According to r²SCAN, Re segregated at the Σ9 (114)[1-10] symmetric tilt grain boundary in bcc W (most stable site, one solute atom per 0.85 nm²) has a shortest Re-W distance from the solute of 2.57 Å, a Bader charge of the Re solute of -0.93 e and a Voronoi volume of the Re solute of 15.3 Å³.